Simulation summary

[PBE0-D3(BJ)/SMD//B3LYP-D4] rupture of the Zr–N bond of ZrF3-NHZr(OH)3 (a molecular model of the oxidised surface of zirconium nitride) by the HF2⁻ anion in water, plus 3 explicit H2O, etchant conc. 1 M, route beginning with attachment of the incoming group to the metal (remark: this method missed its lab check; another path, with a much lower barrier, may be taken instead; the metal has fewer neighbors than in many solids, so may react far more easily than its film; the metal may hold too few waters; ωB97M-V's barriers on metals are below measured ones; forms with a further bridge, which can be much lower, were left out): Gibbs energy of activation at 25 °C taken as the largest increase from the reactants or any preceding minimum = 75.6 kJ/mol, log10(k_Eyring/s⁻¹) per bond at 25 °C with 1 mol/L etchant = -0.4
[r2SCAN+rVV10] monoclinic (P21/c) HfO2 with Ti on 6.25% of the cation sites, clamped to the polar phase's (111) plane at +2% biaxial strain, in its own lowest orientation, one quasi-random Hf30Ti2O64 cell (remark: not checked against measurements): energy relative to the polar orthorhombic Pca2_1 film = -14.3 meV per formula unit
[HSE06 on r2SCAN+rVV10 geometries] Be-doped tetragonal (P42/nmc) HfO2 with Be on 3.12% of cation sites and compensating vacancies on 1.56% of O sites, polar-phase (001) in-plane lattice, ε_∥ = 0%, this phase in its lowest-energy epitaxial orientation, single quasirandom Hf31BeO63 supercell (remark: not checked against measurements; the tetragonal cell is distorted, and is tetragonal only on average): calculated energy gap (counting any defect levels) = 6.08 eV
[r2SCAN+rVV10] coherent epitaxial Ti film on Ta(100) (remark: this method missed its lab check on wetting): layer 1 addition energy per atom, relative to the equilibrium bulk metal (negative: wets) = -0.62 eV, energy cost per atom of growing monolayer 2 from strain-free bulk metal = 0.24 eV, energy cost per atom of growing monolayer 3 from strain-free bulk metal = 0.06 eV, change in surface energy on adding the first monolayer, relative to the bulk metal = -0.91 J/m^2, binding energy per atom of the first monolayer relative to free atoms (positive = bound) = 5.49 eV, overlayer-to-subsurface energy difference per atom, E_sub − E_surf, for the first ML capped by one substrate layer = 0.87 eV
[r2SCAN-D4/SMD//B3LYP-D4] the aqueous cleavage of the B-O bond of B(OH)2-OSi(OH)3 (a cluster model of borosilicate glass) by HF2⁻ with NH4⁺, 3 further explicit waters, etchant at 1 mol/L, its parts already together, associative path (remark: this method missed its lab check): free energy of the pre-reaction complex with respect to the isolated reactants at 25 °C = 3.1 kJ/mol, free energy of the B–F bond-forming transition state TS1 relative to the isolated reactants at 25 °C = 26.1 kJ/mol, relative free energy ΔG of the adduct IM1 at 25 °C (separated reactants taken as zero) = 3.5 kJ/mol, ΔG(separated reactants → TS2) at 25 °C with 2 H transfers in TS2 = 13.0 kJ/mol, relative Gibbs energy of the adduct INT2 (25 °C, separated reactants as zero) = 15.0 kJ/mol, G(TS3, B-O breaking) − ΣG(isolated reactants) at 25 °C = 31.0 kJ/mol
[DFT-r2SCAN] SiO2 (silicon dioxide) (P3121, no. 152), α-quartz structure, uniaxial tension along [10-11], all other stress components relaxed (remark: the indices depend on the axes' setting, which may be turned 180° about c from the usual one): relative change in volume ΔV/V_0 under 1% tensile strain = 0.7 %, relative change in volume ΔV/V_0 under 2.5% tensile strain = 1.6 %, relative change in volume ΔV/V_0 under 5% tensile strain = 3.4 %, relative change in volume ΔV/V_0 under 7.5% tensile strain = 4.6 %, relative change in volume ΔV/V_0 under 8.8% tensile strain = 4.8 %, relative change in volume ΔV/V_0 under 10% tensile strain = 4.9 %
[DFT-r2SCAN] melt-quenched amorphous InGaZnO4 (quench rate 3 K/ps), O atom (bonded to 3 Ga; 2.69 Å from the defect) at an O vacancy holding one H (charge -1; as H on metal; the missing O was bonded to 2 Ga and 2 Zn; nearest metals Zn at 1.3 Å, Zn at 1.6 Å, Ga at 2.3 Å, In at 2.8 Å and Ga at 3.2 Å) (remark: not checked against measurements; a learned potential made the glass; it may ionize in a larger cell; metals trap two of the electrons, and in HSE06 such forms are almost never as stable as charge +1; without the cell's charged background, about 0.2 eV higher per unit of positive charge; with the core hole its sign may differ): initial-state O 1s core-level shift (CLS) from the mean O binding energy in the defect-free film = 0.62 eV, defect-induced initial-state shift in the O 1s binding energy of the same atom = -0.09 eV
[r2SCAN-D4//ωB97X-D3(BJ)] gaseous W(OMe)4⁻, doublet, anion of: tetramethoxotungsten: relative electronic energy of the quartet state (doublet = 0) = 0.37 eV
[DFT-HSE06] N vacancy close to the Si(001)/Si3N4 interface, distance to interface 2 = 3.3 Å, in a-Si3N4, Si coordination number 3 (remark: one site in one model; this method missed its lab check): 0/-1 trap level above the silicon valence band edge = 0.00 eV, thermodynamic transition level (0/-1), energy below the conduction band minimum of Si = 1.13 eV, E(0/-1) − E_V, with E_V of amorphous Si3N4 = 1.51 eV, (0/-1) charge transition level below the CBM of amorphous Si3N4 = 2.94 eV
[DFT-PBEsol] Hf-site Al in the TiN(111)/o-phase Hf0.5Zr0.5O2/TiN(111) capacitor enriched in O by 5.6 atoms/nm², 6.3×10¹³ defects/cm² in orthorhombic Hf0.5Zr0.5O2, on a site with 7 O neighbors, 3.1 Å from the electrode's surface plane at interface 1 (remark: one site in one model; the oxide holds a little charge at the Fermi level; only its sign was checked against measurements): ΔΦ_B,n (> 0 when the effective work function increases) = 0.11 eV
[r2SCAN+rVV10] tetragonal (P42/nmc) ZrO2 with La on 12.5% of the cation sites and compensating vacancies on 3.12% of the O sites, with the dopants filling adjacent cation planes in turn, normal to the polar phase's a axis, stress-free, Zr28La4O62 cell (remark: not checked against measurements; the tetragonal cell is distorted, and is tetragonal only on average; the cell is held, and may deform if free): mean electronic dielectric constant = 4.97
[PBE0-D3(BJ)//ωB97X-D3(BJ)] e + Si2H5(NiPr2) → SiH3 + SiH2(NiPr2)+ + 2e (dissociative ionization, gas phase), parent molecule: (diisopropylamino)disilane (remark: not checked against measurements): thermodynamic threshold (T = 0 K) = 9.11 eV
[DFT-r2SCAN] polar orthorhombic (Pca21) ZrO2 with Ce on 6.25% of the cation sites, (111) film at +1% biaxial strain, one quasi-random Zr30Ce2O64 cell, single domain, axis 1 the long one and 3 along the polarization as counted from fluorite (remark: not checked against measurements): elastic constant C11 = 303 GPa, elastic constant C22 = 371 GPa, elastic constant C33 = 368 GPa, elastic constant C23 = 121 GPa, elastic constant C13 = 88 GPa, elastic constant C12 = 115 GPa
[DFT-HSE06] non-defect O atom near the interface of a-InGaZn4O7 with an a-HfO2 overlayer, 3.1 Å into the amorphous HfO2 from interface 2, total charge +1, reaction: O-H → H on another O, sought towards the channel's middle (remark: one path at one site in one model; not checked against measurements): E_a,fwd = 0.42 eV
[binary-encounter-Bethe (BEB) theory on Hartree-Fock orbitals with an ωB97M-V threshold] gaseous AlCl2(NC4H8), name: dichloro(pyrrolidino)aluminium (remark: not checked against measurements): σ_ion (total, electron impact, 70 eV) = 20.2 Å², σ_ion (total, electron impact, 100 eV) = 19.6 Å², σ_ion (total, electron impact, 200 eV) = 15.4 Å², σ_ion (total, electron impact, 500 eV) = 8.94 Å², σ_ion (total, electron impact, 1000 eV) = 5.40 Å²
[r2SCAN ΔSCF] amorphous In-Ga-Zn oxide (In:Ga:Zn = 3:1:1), O atom (neighbours Ga at 1.87 Å (which has 4 O), Zn at 1.92 Å (4 O), In at 2.10 Å (5 O), Zn at 2.31 Å (4 O)), defect-free, quenched sample 3 (remark: not checked against measurements; a learned potential made the glass): O 1s core-level shift (CLS) from the mean O binding energy in the pristine film = 0.66 eV
[DFT-r2SCAN] amorphous mixed oxide of indium, gallium and zinc in the atomic proportions 1:3:2, Ga atom (bonded to 4 O; 3.33 Å from the defect) at interstitial H (charge +1; as a hydroxyl; nearest metals Ga at 2.3 Å, Zn at 2.4 Å, Zn at 2.7 Å, Zn at 2.7 Å and Ga at 3.2 Å) (remark: not checked against measurements; a learned potential made the glass; without the cell's charged background, about 0.2 eV higher per unit of positive charge; with the core hole its sign may differ): initial-state Ga 1s core-level shift (CLS) from the mean Ga binding energy in the defect-free film = 0.04 eV, defect-induced initial-state shift in the Ga 1s binding energy of the same atom = 0.06 eV
[DFT-r2SCAN] amorphous mixed oxide of indium, gallium and zinc in the atomic proportions 4:2:3, Zn atom (bonded to 4 O; 3.76 Å from the defect) at an O vacancy holding one H (charge +1; as H on metal; the missing O was bonded to 3 In and 1 Zn; nearest metals In at 1.9 Å, Zn at 2.0 Å, In at 2.5 Å, In at 3.1 Å and Zn at 3.5 Å) (remark: not checked against measurements; a learned potential made the glass; without the cell's charged background, about 0.2 eV higher per unit of positive charge; with the core hole its sign may differ): initial-state Zn 1s core-level shift (CLS) from the mean Zn binding energy in the defect-free film = -0.42 eV, defect-induced initial-state shift in the Zn 1s binding energy of the same atom = -0.36 eV
[transition-state theory on rev-vdW-DF2//r2SCAN+rVV10] bare (110) face of tungsten, reaction [C5H14NSi]* + AlEt3 → Et* + [C5H14NSi]AlEt2* (AlEt3 = triethylaluminium) at a full inhibitor layer of (dimethylamino)trimethylsilane (bound by SiMe3(NMe2) → SiC5H14N* + ½ H2; 2.0 per nm²), cell footprint 1.48 nm², gas pressure set to 10 Pa (remark: not checked against measurements; the product can fall back, so it assumes a further step that takes 1 s; with estimated vibrations): common logarithm of the net per-site reaction rate in s⁻¹ at 150 °C, competition from other reactions ignored = -19.7, common logarithm of the net per-site reaction rate in s⁻¹ at 250 °C, competition from other reactions ignored = -18.0, common logarithm of the net per-site reaction rate in s⁻¹ at 350 °C, competition from other reactions ignored = -17.6
[rev-vdW-DF2] adsorbed Mo(c-CCHCHCHCHCH)(CO)3 on Mo(110): intramolecular Mo–O bond length of the adsorbed species = 2.04 angstrom
[DFT-r2SCAN] anion-doped polar o-HfO2 with 3.12% of the anion sites occupied by N and 1.56% of the O sites vacant as charge compensation, (111) film under 0% biaxial epitaxial strain, Hf32O61N2 cell (remark: not checked against measurements): mean static dielectric constant at fixed strain = 21.5, κ along the surface normal of the film (static, fixed strain) = 21.4, mean electronic dielectric constant = 4.78, κ along the long axis a (static, fixed strain) = 19.4, static relative permittivity ε_r along the b axis at constant strain = 22.8, polar-axis (c) static dielectric constant, strain-clamped = 22.4
[DFT-r2SCAN] Nb (niobium metal) (Im-3m, no. 229), substitutional arsenic: ΔV_rel, 216-site supercell = -4.0 Å^3, minimum interatomic distance between the defect atom and Nb = 2.86 angstrom, Bader net charge of the arsenic atom forming the defect = -1.26 e
[optB88-vdW//rev-vdW-DF2] Ti(CH3CH(CH3)O)3(CH3C(CH3)O) adsorbed on Al-terminated γ-TiAl(110) (remark: the same calculation in rev-vdW-DF2 missed its lab check): formation energy w.r.t. Ti(s) + CH4(g) + H2O(g) + H2(g) = 1.03 eV
[HISS] non-defect O atom near the interface of a-InGaZnO4 with an a-HfO2 overlayer, 1.8 Å into the amorphous HfO2 from interface 2, total charge +1, reaction: O-H → H on another O, sought towards the channel's middle (remark: one path at one site in one model; the products have a lower arrangement; not checked against measurements): activation energy for the reverse reaction, E_a,r = 0.16 eV, energy of reaction (final minus initial state) = 0.73 eV
[scalar-relativistic LDA] neutral O atom interacting with a second neutral O atom in vacuum, zero of energy at infinitely separated atoms, lowest electronic state obtained (remark: not checked against measurements; the basis may hold a barely bound electron too tightly): interaction potential at an internuclear distance of 0.7 Å = 33.92 eV
[HISS] N vacancy near the interface of SiO2 on the polar faces of GaN, interface 1: Ga-polar GaN(0001) against SiO2, site 3.9 Å into GaN with 4 Ga neighbours (remark: one site in one model; a metastable level in HSE06; not converged with the cell's size; the same calculation in HSE06 missed its lab check): energy of the +3/+2 transition level relative to the valence-band edge of GaN = 0.94 eV
[CCSD(T)//ωB97X-D3(BJ)] the gas-phase dissociative electron attachment e⁻ + AlBr3(NCMe) → AlBr2(NCMe) + Br⁻, NCMe: acetonitrile (remark: not checked against measurements): thermodynamic threshold (T = 0 K) = 1.28 eV
[ωB97M-V/C-PCM//B3LYP-D4] reaction of the SiGe model cluster Si(GeH3)(OH)2-GeH3 with HF2⁻ and NH4⁺ in water that breaks the Si–Ge bond, 3 more waters included explicitly, 1 mol dm⁻³ etchant with its components already associated, proceeds associatively (remark: this method missed its lab check; ωB97M-V's barriers for Ge and SiGe are far above those from measured etch rates): Gibbs energy of activation at 25 °C taken as the largest increase from the reactants or any preceding minimum = 48.7 kJ/mol, log10 of the Eyring rate constant per bond (s⁻¹) at 25 °C and 1 M preassociated etchant = 4.3
[RPBE//rev-vdW-DF2] SiO* → O* + Si* on Si-terminated PtSi(011) (b < a < c setting): activation energy (E_a) relative to the adsorbed reactant state = 1.00 eV, E_a,app (from the gas-phase reactant) = -1.00 eV
[DFT-r2SCAN] rutile SnO2 (P42/mnm), F on O's site next to a vacancy of O, charge +1: Bader atomic charge at a single O site (distance to defect centre: 5.6 Å) = -1.29 e
[rev-vdW-DF2] a parallel bilayer of MoSe2 in AbA AbA stacking, at -1% biaxial strain, sites lettered from the bottom, anions in capitals (remark: not checked against measurements; sensitive to the choice of valence shells): stacking energy relative to AbA BcB = 73.11 meV per unit cell, interlayer gap Δz between the interfacial atomic planes = 3.790 angstrom
[LDA on r2SCAN+rVV10 geometries] a shorted capacitor of tetragonal (P4mm) PbTiO3 (001) between Al(001) electrodes, 17 cation planes thick, ending in TiO2, fcc Al strained to fit the film, abrupt single-domain model (remark: the same calculation in HSE06 missed its lab check; sensitive to the k-mesh; carriers spilled into the film in r2SCAN+rVV10, so barriers and fields reflect a pinned band edge, not the interface): electron Schottky barrier height with polarization pointing away from the interface = -0.09 eV, electron barrier Φ_e at the interface with positive bound polarization charge = -0.28 eV, Φ_p (P pointing away from the interface) = 1.67 eV, p-type SBH (polarization into the interface) = 1.85 eV